Simulation summary

* regular Si-Si bond with added H and NH2 near the interface of nitrided SiO2 on Si(001), 1.2 Å deep in Si, measured from interface 1: HISS (remark: one site in one model; a lower structure may be missing; not checked against measurements) passivation reaction energy (negative if exothermic) exchanging atoms with H2 molecules and N2 molecules (Fermi level at mid-gap of Si) -1.10 eV, passivation reaction energy (negative if exothermic) from NH3 (Fermi level at mid-gap of Si) 0.12 eV